HCOOH* dissociation to CHOH* + O* on (CH3)3CN/Mo(110) with 2.9 (CH3)3CN species/nm², supercell area of 1.75 nm² by rev-vdW-DF2 -> length of the breaking O-C bond in the transition state 1.77 Å, imaginary frequency of the transition state (magnitude, rigid slab) 458 cm-1, q_Bader(ads) at the TS -1.24 e, ZPE correction to E_a,fwd -0.05 eV